compound & space group & system & method & remark & result \\
\hline
InGaZnO4 (IGZO) & P2/m & O_i-O_i associate, with its cations ordered, net spin 1 μB at charge -1 and 0 μB at charge -2 & HSE06 & one charge is never the lowest (negative U); the pair isn't bound at some charges; such barriers missed their lab check, and real ones can be far lower & electron capture barrier Eb (classical, CCD, initial charge state q = -1) 0.02 eV; Marcus barrier for electron capture in charge state -1 0.01 eV; non-radiative hole-capture barrier by Marcus theory, starting from charge state -2 0.15 eV \\
alpha-quartz germanium dioxide & - & V_Ge, net spin 1 μB at charge -1 and 0 μB at charge -2, in a metastable form at charge -1 & r2SCAN & one charge is never the lowest (negative U); one vibration describes it poorly; such barriers missed their lab check, and real ones can be far lower & electron capture barrier Eb (classical, CCD, initial charge state q = -1) 0.02 eV \\
monoclinic HfO2 & P21/c & N on O's site next to N on O's site, on the O site with 3 Hf neighbours at a mean 2.08 Å and the O site with 3 Hf neighbours at a mean 2.08 Å, net spin 1 μB at charge +3 and 2 μB at charge +2, in a metastable form at charge +3 & HISS & it has rearranged away from the named sites; the spin is unsure; such barriers missed their lab check, and real ones can be far lower & electron capture barrier Eb (classical, CCD, initial charge state q = +3) 1.45 eV; Marcus barrier for electron capture in charge state +3 1.25 eV \\
monoclinic zirconia & - & Cl_O, on the O site with 3 Zr neighbours at a mean 2.09 Å, net spin 1 μB at charge +2 and 0 μB at charge +1 & r2SCAN & one charge is never the lowest (negative U); one charge would lose its carrier to a band; such barriers missed their lab check, and real ones can be far lower & electron capture barrier Eb (classical, CCD, initial charge state q = +2) 2.25 eV \\
3C-silicon carbide & F-43m & Be_Si, net spin 1 μB at charge -1 and 0 μB at charge -2 & DD-r2SCAN & from an extrapolated curve; such barriers missed their lab check, and real ones can be far lower & classical hole trapping barrier from configuration-coordinate potential energy curves, defect charge -2 before capture 0.62 eV \\
w-aluminum nitride & - & Mn_Al, net spin 4 μB at charge 0 and 5 μB at charge -1 & HSE06 & from an extrapolated curve; such barriers missed their lab check, and real ones can be far lower & classical hole trapping barrier from configuration-coordinate potential energy curves, defect charge -1 before capture 0.71 eV \\
diamond-cubic germanium & - & Sn_Ge-N_Ge associate, net spin 1 μB at charge 0 and 0 μB at charge -1 & HISS & one vibration describes it poorly; from an extrapolated curve; such barriers missed their lab check, and real ones can be far lower & classical hole trapping barrier from configuration-coordinate potential energy curves, defect charge -1 before capture 0.03 eV \\
cubic yttrium oxide & Ia-3 & Sb_Y, on the Y site with 6 O neighbours at a mean 2.28 Å, net spin 1 μB at charge +1 and 0 μB at charge 0 & r2SCAN & one charge is never the lowest (negative U); the host also self-traps holes; such barriers missed their lab check, and real ones can be far lower & classical hole trapping barrier from configuration-coordinate potential energy curves, defect charge 0 before capture 0.14 eV; non-radiative hole-capture barrier by Marcus theory, starting from charge state 0 0.09 eV \\
antiferrodistortive strontium titanate & - & Cd_Ti, net spin 1 μB at charge +1 and 0 μB at charge 0, in a metastable form at charge 0 & HISS & depends on the cell's size; may include a distortion of the host itself; such barriers missed their lab check, and real ones can be far lower & electron capture barrier Eb (classical, CCD, initial charge state q = +1) 0.37 eV \\
wurtzite gallium nitride & P63mc & V_Ga-In_Ga associate, net spin 2 μB at charge -1 and 1 μB at charge -2, in a metastable form at charge -2 & HISS & from an extrapolated curve; such barriers missed their lab check, and real ones can be far lower & electron capture barrier Eb (classical, CCD, initial charge state q = -1) 0.37 eV; classical hole trapping barrier from configuration-coordinate potential energy curves, defect charge -2 before capture 1.10 eV \\
alpha-alumina & - & F_O, net spin 0 μB at charge +1 and 1 μB at charge 0 & DD-r2SCAN & one charge is never the lowest (negative U); from an extrapolated curve; such barriers missed their lab check, and real ones can be far lower & electron capture barrier Eb (classical, CCD, initial charge state q = +1) 0.27 eV; Marcus barrier for electron capture in charge state +1 0.28 eV \\
β-gallium oxide & C2/m & V_O-C_O associate, on the O site with 3 Ga neighbours at a mean 1.91 Å and the O site with 4 Ga neighbours at a mean 2.01 Å, net spin 0 μB at charge +2 and 1 μB at charge +1, in a metastable form at charge +2 & HISS & one charge is never the lowest (negative U); the host also self-traps holes; such barriers missed their lab check, and real ones can be far lower & classical hole trapping barrier from configuration-coordinate potential energy curves, defect charge +1 before capture 0.51 eV; non-radiative hole-capture barrier by Marcus theory, starting from charge state +1 0.47 eV \\
β-Si3N4 & P63/m & Mg on Si's site next to Si on N's site, on the N site with 3 Si neighbours at a mean 1.73 Å, net spin 1 μB at charge +2 and 0 μB at charge +1, in a metastable form at charge +2 & DD-r2SCAN & such barriers missed their lab check, and real ones can be far lower & classical hole trapping barrier from configuration-coordinate potential energy curves, defect charge +1 before capture 0.27 eV; non-radiative hole-capture barrier by Marcus theory, starting from charge state +1 0.17 eV \\
α-quartz silica & P3221 & B_i, net spin 1 μB at charge +2 and 0 μB at charge +1, in a metastable form at charge +1 & HISS & one charge is never the lowest (negative U); one vibration describes it poorly; such barriers missed their lab check, and real ones can be far lower & electron capture barrier Eb (classical, CCD, initial charge state q = +2) 1.67 eV; Marcus barrier for electron capture in charge state +2 0.17 eV; classical hole trapping barrier from configuration-coordinate potential energy curves, defect charge +1 before capture 0.18 eV; non-radiative hole-capture barrier by Marcus theory, starting from charge state +1 0.18 eV \\
hexagonal lanthanum oxide & - & N_O, net spin 1 μB at charge +6 and 0 μB at charge +5, in a metastable form at charge +5 & HISS & it has rearranged away from the named sites; one charge is never the lowest (negative U); an unsure charge correction; such barriers missed their lab check, and real ones can be far lower & electron capture barrier Eb (classical, CCD, initial charge state q = +6) 1.90 eV; Marcus barrier for electron capture in charge state +6 1.52 eV \\
wurtzite beryllium oxide & - & B_Be, net spin 1 μB at charge -2 and 0 μB at charge -3, in a metastable form at charge -2 & HISS & one charge is never the lowest (negative U); one vibration describes it poorly; such barriers missed their lab check, and real ones can be far lower & electron capture barrier Eb (classical, CCD, initial charge state q = -2) 0.13 eV; Marcus barrier for electron capture in charge state -2 0.02 eV \\